DFT results

1. ReFe3 (space group P63/mmc), (0001) surface, 6.0 Å film: GGA-PBE (remark: doubtful: it includes the strain energy of another functional's geometry) E_surf 2.99 J/m^2
2. CsCl-type LuAu, neutral missing Lu atom (v_Lu), 32-site supercell: GGA-PBE near-Fermi-level density of states (DOS, window half-width ≈ 0.4 eV) 0.562 states/eV per atom
3. MgZnO2 (space group R-3m), (10-10) surface, 3.5 Å film: GGA-PBEsol average nearest-neighbor distance 1.977 angstrom, vertical distance between the film's topmost and bottommost nuclei 2.307 angstrom, minimum atomic pair distance r_min 1.961 angstrom
4. ThPt3 (space group P6_3/mmc): GGA-PBEsol cell volume per atom 18.3 Å³/atom